In-Ga-Zn oxide (amorphous, 2:1:3 metal atomic ratio), O atom (bonded to 1 In and 3 Zn; 3.96 Å from the defect) at interstitial H (charge -1; as a hydroxyl; nearest metals Zn at 2.5 Å, Zn at 2.6 Å, In at 2.7 Å, In at 2.9 Å and Zn at 2.9 Å); LAK on r2SCAN geometries (remark: such values missed their lab check; a learned potential made the glass; it may ionize in a larger cell; metals trap two of the electrons, and in HSE06 such forms are almost never as stable as charge +1); oxygen-17 quadrupolar coupling C_Q -2.16 MHz
InGaZnO4 with an amorphous structure, O atom (bonded to 1 In, 1 Ga and 1 Zn; 3.94 Å from the defect) at interstitial H (charge -1; as a hydroxyl; nearest metals Zn at 2.6 Å, Zn at 2.7 Å, In at 2.7 Å, In at 2.9 Å and Zn at 3.4 Å); DFT-r2SCAN (remark: such values missed their lab check; a learned potential made the glass; it may ionize in a larger cell; metals trap two of the electrons, and in HSE06 such forms are almost never as stable as charge +1); oxygen-17 quadrupolar coupling C_Q 5.66 MHz; asymmetry parameter of the nuclear quadrupole interaction 0.47
amorphous In-Ga-Zn oxide (In:Ga:Zn = 10:1:1), O atom (bonded to 2 In and 1 Zn; 3.42 Å from the defect) at an O vacancy (charge 0; the missing O was bonded to 3 In; nearest metals In at 1.4 Å, In at 2.1 Å, In at 2.2 Å, In at 3.2 Å and In at 3.6 Å); LAK on r2SCAN geometries (remark: such values missed their lab check; a learned potential made the glass); oxygen-17 quadrupolar coupling C_Q 3.84 MHz
In-Ga-Zn oxide (amorphous, 1:3:2 metal atomic ratio), O atom (bonded to 1 In and 2 Ga at 1.84 to 2.24 Å), melt-quench model no. 5, without defects; DFT-r2SCAN (remark: such values missed their lab check; a learned potential made the glass); oxygen-17 quadrupolar coupling C_Q 4.58 MHz; asymmetry parameter of the nuclear quadrupole interaction 0.45
amorphous indium zinc oxide with an atomic In:Zn ratio of 5:1, O atom (bonded to 4 In; 3.35 Å from the defect) at an O vacancy holding two H (charge 0; as two H on metals; the missing O was bonded to 3 In; nearest metals In at 2.0 Å, In at 2.1 Å, In at 2.3 Å, In at 2.8 Å and In at 3.3 Å); DFT-r2SCAN (remark: such values missed their lab check; a learned potential made the glass; the sign means little, as η is near 1); oxygen-17 quadrupolar coupling C_Q -2.99 MHz; asymmetry parameter of the nuclear quadrupole interaction 1
In-Ga-Zn oxide (amorphous, 1:1:2 metal atomic ratio), O atom (bonded to 1 In, 1 Ga and 1 Zn at 1.80 to 2.08 Å), melt-quench model no. 2, without defects; DFT-r2SCAN (remark: such values missed their lab check; a learned potential made the glass); oxygen-17 quadrupolar coupling C_Q 5.20 MHz; asymmetry parameter of the nuclear quadrupole interaction 0.28
amorphous indium zinc oxide with an atomic In:Zn ratio of 2:1, O atom (bonded to 2 In and 1 Zn; 2.90 Å from the defect) at an O vacancy holding one H (charge +1; as H on metal; the missing O was bonded to 4 In; nearest metals In at 2.1 Å, In at 2.2 Å, In at 2.6 Å, In at 3.0 Å and In at 3.5 Å); LAK on r2SCAN geometries (remark: such values missed their lab check; a learned potential made the glass); oxygen-17 quadrupolar coupling C_Q 4.66 MHz
In-Ga-Zn oxide (amorphous, 2:1:2 metal atomic ratio), O atom (bonded to 3 In and 1 Zn; 3.10 Å from the defect) at an O vacancy holding one H (charge -1; as H on metal; the missing O was bonded to 3 In; nearest metals In at 2.1 Å, In at 2.1 Å, In at 2.2 Å, Ga at 3.3 Å and In at 3.3 Å); LAK on r2SCAN geometries (remark: such values missed their lab check; a learned potential made the glass; metals trap two of the electrons, and in HSE06 such forms are almost never as stable as charge +1); oxygen-17 quadrupolar coupling C_Q -2.21 MHz
In2O3 with an amorphous structure, O atom (bonded to 3 In; 3.48 Å from the defect) at interstitial H (charge +1; as a hydroxyl; nearest metals In at 2.7 Å, In at 2.7 Å, In at 2.8 Å, In at 3.1 Å and In at 3.3 Å); LAK on r2SCAN geometries (remark: such values missed their lab check; a learned potential made the glass; includes a lasting rearrangement of the glass); oxygen-17 quadrupolar coupling C_Q 3.62 MHz
amorphous indium zinc oxide with an atomic In:Zn ratio of 1:1, O atom (bonded to 3 In and 1 Zn; 3.07 Å from the defect) at interstitial H (charge -1; as H on metal; nearest metals In at 1.7 Å, In at 1.9 Å, In at 2.7 Å, In at 2.8 Å and In at 3.4 Å); LAK on r2SCAN geometries (remark: such values missed their lab check; a learned potential made the glass; usually not the lowest form at this charge; the sign means little, as η is near 1); oxygen-17 quadrupolar coupling C_Q 2.90 MHz
amorphous gallium zinc oxide with an atomic Ga:Zn ratio of 1:5, O atom (bonded to 4 Zn at 1.93 to 2.05 Å) (the lower in coupling of 2 such), melt-quench model no. 2, without defects; HSE06 on r2SCAN geometries (remark: such values missed their lab check; a learned potential made the glass); oxygen-17 quadrupolar coupling C_Q -2.75 MHz
amorphous indium zinc oxide with an atomic In:Zn ratio of 1:2, O atom (bonded to 1 In and 2 Zn; 3.61 Å from the defect) at interstitial H (charge -1; as H on metal; nearest metals Zn at 1.6 Å, In at 2.0 Å, Zn at 2.3 Å, Zn at 2.8 Å and In at 3.3 Å); DFT-r2SCAN (remark: such values missed their lab check; a learned potential made the glass; usually not the lowest form at this charge); oxygen-17 quadrupolar coupling C_Q 5.11 MHz; asymmetry parameter of the nuclear quadrupole interaction 0.38
amorphous indium zinc oxide with an atomic In:Zn ratio of 1:3, O atom (bonded to 1 In and 3 Zn; 2.69 Å from the defect) at interstitial H (charge +1; as a hydroxyl; nearest metals Zn at 2.5 Å, Zn at 2.5 Å, Zn at 2.6 Å, Zn at 2.6 Å and Zn at 2.6 Å); DFT-r2SCAN (remark: such values missed their lab check; a learned potential made the glass; includes a lasting rearrangement of the glass); oxygen-17 quadrupolar coupling C_Q 3.04 MHz; asymmetry parameter of the nuclear quadrupole interaction 0.46
In-Ga-Zn oxide (amorphous, 5:1:3 metal atomic ratio), O atom (bonded to 1 In, 1 Ga and 2 Zn; 3.65 Å from the defect) at interstitial H (charge -1; as a hydroxyl; nearest metals Zn at 2.5 Å, Zn at 2.6 Å, Zn at 2.6 Å, In at 2.9 Å and In at 2.9 Å); LAK on r2SCAN geometries (remark: such values missed their lab check; a learned potential made the glass; metals trap two of the electrons, and in HSE06 such forms are almost never as stable as charge +1; includes a lasting rearrangement of the glass); oxygen-17 quadrupolar coupling C_Q 3.43 MHz
amorphous indium gallium oxide with an atomic In:Ga ratio of 1:1, O atom (bonded to 2 In and 2 Ga at 1.94 to 2.23 Å), melt-quench model no. 3, without defects; r2SCAN with semicore states (remark: such values missed their lab check; a learned potential made the glass); oxygen-17 quadrupolar coupling C_Q 2.35 MHz
In-Ga-Zn oxide (amorphous, 3:1:1 metal atomic ratio), O atom (bonded to 1 In and 2 Zn at 1.90 to 2.11 Å), melt-quench model no. 3, without defects; HSE06 on r2SCAN geometries (remark: such values missed their lab check; a learned potential made the glass); oxygen-17 quadrupolar coupling C_Q 3.36 MHz
amorphous In-Ga oxide (In:Ga = 1:2), O atom (bonded to 2 In and 1 Ga; 2.81 Å from the defect) at an O vacancy (charge 0; the missing O was bonded to 1 In and 2 Ga; nearest metals Ga at 1.6 Å, Ga at 1.8 Å, In at 2.2 Å, Ga at 3.2 Å and Ga at 3.5 Å); HSE06 on r2SCAN geometries (remark: such values missed their lab check; a learned potential made the glass); oxygen-17 quadrupolar coupling C_Q 4.00 MHz
In-Ga-Zn oxide (amorphous, 1:1:4 metal atomic ratio), O atom (bonded to 3 In and 1 Zn; 2.93 Å from the defect) at interstitial H (charge -1; as H on metal; nearest metals In at 1.8 Å, In at 2.0 Å, Zn at 3.0 Å, Zn at 3.0 Å and Zn at 3.2 Å); DFT-r2SCAN (remark: such values missed their lab check; a learned potential made the glass; usually not the lowest form at this charge; includes a lasting rearrangement of the glass); oxygen-17 quadrupolar coupling C_Q -2.96 MHz; asymmetry parameter of the nuclear quadrupole interaction 0.56
amorphous In-Ga-Zn oxide (In:Ga:Zn = 3:1:2), O atom (bonded to 2 In and 1 Zn at 1.91 to 2.06 Å), defect-free, quenched sample 6; HSE06 on r2SCAN geometries (remark: such values missed their lab check; a learned potential made the glass); oxygen-17 quadrupolar coupling C_Q 5.47 MHz
In-Ga-Zn oxide (amorphous, 4:1:1 metal atomic ratio), O atom (bonded to 2 In and 1 Ga; 3.99 Å from the defect) at interstitial H (charge +1; as a hydroxyl; nearest metals In at 2.4 Å, In at 2.6 Å, In at 2.7 Å, Zn at 2.7 Å and In at 3.1 Å); HSE06 on r2SCAN geometries (remark: such values missed their lab check; a learned potential made the glass); oxygen-17 quadrupolar coupling C_Q 4.77 MHz
amorphous In-Ga-Zn oxide (In:Ga:Zn = 2:3:1), O atom (bonded to 2 In and 2 Ga; 2.71 Å from the defect) at an O vacancy (charge +2; the missing O was bonded to 1 In and 2 Ga; nearest metals In at 2.2 Å, Ga at 2.2 Å, Ga at 2.3 Å, In at 3.4 Å and Zn at 3.4 Å); LAK on r2SCAN geometries (remark: such values missed their lab check; a learned potential made the glass); oxygen-17 quadrupolar coupling C_Q 3.81 MHz
In-Ga-Zn oxide (amorphous, 2:2:1 metal atomic ratio), O atom (bonded to 1 In, 1 Ga and 2 Zn at 1.90 to 2.26 Å), melt-quench model no. 1, without defects; DFT-r2SCAN (remark: such values missed their lab check; a learned potential made the glass; the sign means little, as η is near 1); oxygen-17 quadrupolar coupling C_Q -2.27 MHz; asymmetry parameter of the nuclear quadrupole interaction 0.97
In-Ga-Zn oxide (amorphous, 5:1:6 metal atomic ratio), O atom (bonded to 2 In and 2 Zn; 3.88 Å from the defect) at an O vacancy (charge 0; the missing O was bonded to 2 In and 2 Zn; nearest metals Zn at 2.1 Å, In at 2.3 Å, Zn at 2.3 Å, In at 2.5 Å and Zn at 2.9 Å); DFT-r2SCAN (remark: such values missed their lab check; a learned potential made the glass; it may ionize in a larger cell); oxygen-17 quadrupolar coupling C_Q 2.88 MHz; asymmetry parameter of the nuclear quadrupole interaction 0.88
In-Ga-Zn oxide (amorphous, 2:1:1 metal atomic ratio), O atom (bonded to 3 In and 1 Zn; 2.94 Å from the defect) at an O vacancy holding one H (charge -1; as H on metal; the missing O was bonded to 3 In and 1 Zn; nearest metals In at 2.0 Å, In at 2.1 Å, Zn at 2.3 Å, In at 2.5 Å and Zn at 3.3 Å); HSE06 on r2SCAN geometries (remark: such values missed their lab check; a learned potential made the glass; it may ionize in a larger cell; metals trap two of the electrons, and in HSE06 such forms are almost never as stable as charge +1; includes a lasting rearrangement of the glass); oxygen-17 quadrupolar coupling C_Q -2.27 MHz
Ga2O3 with an amorphous structure, O atom (bonded to 3 Ga; 3.06 Å from the defect) at an O vacancy (charge +2; the missing O was bonded to 3 Ga; nearest metals Ga at 1.9 Å, Ga at 2.0 Å, Ga at 2.1 Å, Ga at 2.7 Å and Ga at 2.9 Å); HSE06 on r2SCAN geometries (remark: such values missed their lab check; a learned potential made the glass); oxygen-17 quadrupolar coupling C_Q 5.63 MHz